Task: estimate the GGA-PBE result for TiZr<sub>2</sub>SiO<sub>8</sub> (space group Cmm2, No. 35).
Answer: volume 11.1 Å³ per atom

Q: What does MACE-MPA-0 (machine-learned potential) give for cobalt mercury carbide (Co<sub>3</sub>HgC) (space group Pm-3m, No. 221)?
A: The volume is 11.4 Å³ per atom.